compound; system; functional; remark; mean length of the stretching bonds [Å]
β-Si₃N₄(0001) functionalized with NH₂ at 6.0/nm² and NH at 6.0/nm²; band of the antisymmetric C-H stretch of CH3 bonded to C (2 modes per cell) at the reacting site after the step N-H* + Ru(EtCp)(dmpd) → N-Ru(EtCp)* + Hdmpd (dmpd = 2,4-dimethylpentadienyl), 1.5 nm² cell; GGA-PBEsol; the product may have lower forms; 1.103
low-cristobalite SiO₂(101) (single-silanol coverage: 4.9 nm⁻²); "band of the symmetric Si-N stretch of N bonded to two C and Si (mixed with the symmetric N-C stretch of CH3 bonded to N; one mode per cell) at the reacting site after the step O-SiMe3* + SiH(NMe2)3 → O-SiH(NMe2)2* + SiMe3(NMe2) (earlier: SiMe3(NMe2) binds at O-H and loses NMe2 as HNMe2), 1.6 nm² cell"; GGA-PBEsol; the product may have lower forms; 1.750